Q: What does r²SCAN+rVV10 give for the reaction MoOCl3* + H2 → MoHCl3(OH)* on methyl-functionalized amorphous SiO$_{2}$ representing SiOCH (Si-CH$_{3}$ density 2.8 nm⁻², OH density 1.4 nm⁻²) after the surface reaction O-H* + MoOCl$_{4}$ → O-MoOCl$_{3}$* + HCl (1.45 nm² periodic slab model) (remark: one patch of a glass that a learned potential made; the reference surface relaxed to a lower form; the slab may have a lower form)?
A: The Bader charge of the reacting Mo atom at the transition state is 2.47 e and the Bader charge of the reacting O atom at the transition state is -0.85 e.

Q: What does r²SCAN+rVV10 give for the etch step (*N)2(*NH)SiH + HF(g) + H2O(g) → (*N)2(*NH)SiF + H2(g) + H2O(g) (HF replacing H, with H2O as the proton's relay) on β-Si3N4(0001) with 6.0 NH2 and 6.0 NH per nm² (1.50 nm² cell)?
A: The lower bound on the transition state's imaginary frequency is 581 cm-1.

Task: estimate the r²SCAN + Boltzmann transport with a constant mean free path result for L12 Al$_{3}$Lu (r²SCAN geometry) (remark: not checked against measurements).
Answer: transverse orbital magnetoresistance Δρ/ρ (averaged over three axes, with field times mean free path at 100 T nm) 0.74 %, transverse orbital magnetoresistance Δρ/ρ (averaged over three axes, with field times mean free path at 1000 T nm) 20 %, longitudinal orbital magnetoresistance Δρ/ρ (averaged over three axes, with field times mean free path at 100 T nm) 0.40 % and longitudinal orbital magnetoresistance Δρ/ρ (averaged over three axes, with field times mean free path at 1000 T nm) 13 %

Task: estimate the PBEsol ΔSCF on r²SCAN+rVV10 geometries result for an N atom (in C8H21N2Si; bonded to H, C and Si) of reacted SiH2(NHtBu)2 (split into C8H21N2Si (on Co and Si) and H (on Co and Si)) on CoSi$_{2}$(111) without adsorbates, its outer trilayer consisting of one Co plane between two Si planes (at a coverage of 0.91/nm²) (remark: not checked against measurements; other products may be lower).
Answer: core-level N 1s binding-energy shift (relative to N bonded to H, C and Si in gaseous SiH2(NHtBu)2, after adding the adsorbate-free surface's work function) -0.51 eV